Zr2AuAg in P4mm
functional: r²SCAN+SOC
volume: 19.9 Å³ per atom

Cs2GeI4 in I4/mmm
functional: PET-OMat-S+D3(BJ) (machine-learned potential)
bulk modulus: 14 GPa

CaMgY2, (110) film, about 8 Å thick (on the ordered crystal's own axes), with Ba for the outermost Ca
functional: DFT (PBEsol)
density of states within about 0.2 eV of the Fermi level: 1.736 states/eV per atom

Hf3RuPd2, film with its surfaces parallel to the (110) planes, ~9 Å thick, outermost Pd replaced by Pt
functional: BEEF-vdW
density of states within about 0.2 eV of the Fermi level: 0.807 states/eV per atom

Ge4Te3Se in Pm-3m
functional: rev-vdW-DF2
remark: doubtful: the cell and its end members may not have kept one structure
energy of mixing from GeTe and GeSe in the Fm-3m structure: 23.12 meV/atom

La2PTe in Pmmn
functional: PET-OMAD-S (machine-learned potential)
elastic Debye temperature: 222.1 K

HfSnGe2O8 in C2/m, neutral oxygen-site vacancy (next to 2 Ge and 1 Sn), 36 atoms/cell
functional: HSE06 hybrid DFT
mean outward shift of the defect site's first shell of neighbours: -0.108 Å
largest shift of a host atom: 0.746 Å

ordered Ta0.25Nb1.75N3 in Pm
functional: HSE06 hybrid DFT
remark: doubtful: the cells may differ in a second way, such as a distortion that only some of them made, so their differences needn't come from the stated change
density of states within about 0.4 eV of the Fermi level: 0.203 states/eV per atom